{"formula": "ditantalum pentoxide", "sg": "C2", "case": "(2 2 1̄) surface", "xc": "DFT (r2SCAN)", "remark": "perhaps lowered by a distortion", "surface energy [J/m2]": 0.4}
{"formula": "orthorhombic perovskite sodium metatantalate", "sg": "Pnma", "case": "(0 0 1) surface", "xc": "DFT (r2SCAN)", "surface energy [J/m2]": 1.3}
{"formula": "HgP₂", "sg": "P6₃/mmc", "case": "(0001) surface", "xc": "r2SCAN+rVV10", "surface energy [J/m2]": 0.2}
{"formula": "monoclinic gallium sesquioxide", "case": "(1 0 0) surface", "xc": "DFT (r2SCAN)", "surface energy [J/m2]": 0.7}